| Crystal | Symmetry | System | Method | Remark | Result |
|---|---|---|---|---|---|
| Pt<sub>5</sub>TlSi | P4/mmm | - | r2SCAN | - | electron-phonon coupling parameter λ<sub>ep</sub> 0.34; proportion of the total e-ph coupling strength λ carried by the three lowest-lying branches 33 %; superconducting transition temperature 0.00 K; superconducting critical temperature T<sub>c</sub> (anisotropic calculation) 0.00 K; electronic heat capacity coefficient renormalised by electron-phonon coupling 10 mJ/(K² mol of formula units); sum of the spin-up and spin-down DOS at the Fermi energy 0.45 per eV per atom |
| GaGeS | R-3m | conduction-band electrons | r²SCAN + SOC | The undoped crystal's own electrons and holes change the coefficient by 10 μV/K or more up to 10¹⁸ per cm³ at 600 K and up to 10¹⁹ at 900 K, and the second set's often at heavier doping and lower temperature too. Those values hang on the gap, and on giving electrons and holes the same relaxation time. r2SCAN usually makes a gap too narrow. HSE06 gives these bands a gap of 0.67 eV | 600 K Seebeck coefficient when doped to 1e+18 carriers per cubic centimeter -242 μV K⁻¹; 600 K Seebeck coefficient when doped to 1e+19 carriers per cubic centimeter -179 μV K⁻¹; 600 K Seebeck coefficient when doped to 1e+20 carriers per cubic centimeter -80 μV K⁻¹ |
| TlBSe<sub>3</sub> | Cc | - | r2SCAN | - | theoretical lowest direct bandgap including spin-orbit interaction 1.56 eV |
| LaAs2P | Pm | - | r²SCAN + SOC | The undoped crystal's own electrons and holes change the coefficient by 10 μV/K or more up to 10¹⁹ per cm³ at 300 K, up to 10²⁰ at 600 K and up to 10²¹ at 900 K, and the second set's often at heavier doping and lower temperature too. Those values, of which some even have their sign reversed, hang on the overlap, and on giving electrons and holes the same relaxation time. r2SCAN can close a real gap. HSE06 gives these bands no gap | undoped electrical conductivity over relaxation time at 300 K 2.7 ×10¹⁸ per Ω m s; undoped electrical conductivity over relaxation time at 600 K 7.8 ×10¹⁸ per Ω m s; undoped electrical conductivity over relaxation time at 900 K 15 ×10¹⁸ per Ω m s |